Calculated properties

Crystal, Symmetry, System, Theory, Remark, Result
Ti3VAl2N2, P3m1, "(11-20)-oriented surface, slab thickness = 7.3 Å", MS1, -, work function φ 3.3 eV
rhombohedral BiFeO3, R3c, "B substituting for Fe, 1 in 8", LDA+U, -, net spin magnetisation per cell 5.001 μ_B; maximum spin magnetic moment on a single atom 4.133 μ_B
Mg2Hg4MnZnTe8, I-42m, -, HISS, doubtful: it includes the strain energy of another functional's geometry, "E_mix (ref. MgHg2ZnTe4 and MgHg2MnTe4, both P-4m2) -0.877 meV atom⁻¹"
PdCuSn, I4/mmm, -, hybrid DFT (HSE06), -, mean density of states in a window of roughly ±0.2 eV centred on EF 0.296 states/eV per atom
MgCd4Se2Te3, Cm, "(010)-oriented surface, slab thickness = 8.9 Å", r2SCAN+rVV10, -, calculated min. direct gap 1.988 eV
tantalum pentoxide, Cmmm, "tantalum-site tin, substituted fraction x = 1/8", DFT (r2SCAN), -, lattice constant a 3.861 angstrom; cell length b 13.11 angstrom; c-axis lattice parameter 3.875 angstrom; average distance from the impurity site to the 6 nearest atoms 2.049 angstrom; lattice volume change on a per-atom basis 1.087 %
CoNbGe2, P4/nmm, "neutral germanium self-interstitial, 32-atom host supercell", DFT (r2SCAN), -, mean density of states in a window of roughly ±0.4 eV centred on EF 0.560 states/eV per atom
Rh2B, -, "(001) film, about 8 Å thick, with Ru for the outermost Rh", hybrid DFT (HSE06), -, calculated band gap Eg 0.0 eV
BaSrTiSe4, P21/m, "neutral barium vacancy defect, 28-atom host supercell", hybrid DFT (HSE06), -, calculated largest spacing between adjacent energy levels near the Fermi level 2.517 eV; calculated energy gap between occupied and unoccupied states 0.000 eV
ZrTaIr2, P4/mmm, "(110)-oriented surface, slab thickness = 4.2 Å", optB88-vdW, -, work function φ 3.7 eV
Ca3Ga2Ge4, C2/m, -, hybrid DFT (HSE06), -, mean density of states in a window of roughly ±0.4 eV centred on EF 0.118 states/eV per atom
MgCdZn2Te4, P3m1, "(11-20)-oriented surface, slab thickness = 6.6 Å", DFT-LDA, -, E_vac − E_CBM 3.4 eV
RhGeTe, Pbca, "(001)-oriented surface, slab thickness = 11.5 Å", DFT (r2SCAN), -, E_vac − E_VBM 5.3 eV
Ga3P2As, Cc, "(010) surface, 11.7 Å film", MACE-MPA-0 (machine-learned potential), -, surface formation energy 0.7 J/m²
SnSi3Se8, C2, -, DFT (PBEsol), -, vt (polycrystal) 1.691 km/s; elastic-constant Debye temperature TD 186.4 K
Mg10NiRh7Bi2, I4/mmm, two dopants in close proximity, r2SCAN+SOC, doubtful: it includes the strain energy of another functional's geometry, pair association energy (negative favors association) 0.029 eV